Computed values

According to r2SCAN+D3(BJ), a neutral tellurium vacancy defect (site 2 of 8) in Bi<sub>4</sub>Sb<sub>2</sub>SeTe<sub>8</sub> (space group P3m1, #156) (45-atom cell, chemical potentials of the pure elements) has a formation energy of 1.86 eV.